First-principles data

Task: estimate the HSE06+D3(BJ) result for C6H3Cl2NO2 (space group P21/m).
Answer: computed minimum vertical band gap 3.605 eV

Task: estimate the SevenNet-0 (machine-learned potential) result for Mn5CoIn6 (space group Immm).
Answer: K0 61 GPa

Q: What does DFT (r2SCAN) give for Ba3Sr2CaO6 (space group C2)?
A: The volume is 18.7 Å³ per atom.

Task: estimate the DFT-PBEsol result for Fe3SiO (space group Cmcm).
Answer: lowest optical-branch frequency at the BZ center (negative for an imaginary mode) 97.37 cm⁻¹

Q: What does SevenNet-0 (machine-learned potential) give for C10H4F2O2Se (space group Pnma) (remark: doubtful: it includes the strain energy of another functional's geometry)?
A: The heat of formation is -0.29 eV/atom.

Q: What does DFT (r2SCAN) give for Pb4Cd2Te5Se (space group C2/m) (under biaxial strain of -3% in the (001) plane, other dimensions fixed) (remark: doubtful: the gap is so narrow that the bands may be crossed or inverted)?
A: The computed VBM–CBM gap is 0.02 eV.

Task: estimate the DFT (LDA) result for CuFe2Se4 (space group C2/m) (remark: doubtful: the result may owe much to the strain of another method's geometry).
Answer: net magnetization 0.44 μ_B/atom

Q: What does hybrid DFT (HSE06) give for Ti2CoRuSi2 (space group R3m)?
A: The average DOS within approximately ±0.2 eV of the Fermi level is 0.465 states/eV per atom.